Calculated properties

Formula  Space group  Case  Theory  Surface energy [J/m2]
orthorhombic YbAu₃  #59  (001) slab, 15.6 Å slab  MACE-MPA-0 (machine-learned potential)  0.87
tetragonal CaMgSb  #139  (100) slab, 6.6 Å slab  DFT (r2SCAN)  0.89